1. Fe5Sn (space group C2/m): r2SCAN atomic volume 13.1 Å³/atom
2. BaPtGe (space group P213): r2SCAN+rVV10 specific surface energy of the easiest face in its most favourable termination 0.91 J/m2